DFT results

DFT (r2SCAN) predicts that YCuAl (P-62m) has an average Bader volume per Y atom of 16.0 Å3, an average Bader volume per Cu atom of 23.9 Å3 and an average Bader volume per Al atom of 17.2 Å3.

DFT (r2SCAN) gives Y2O2(SeO4) (I41/acd) an average Bader volume per Y atom of 12.5 Å3, an average Bader volume per Se atom of 7.3 Å3 and an average Bader volume per O atom of 13.5 Å3.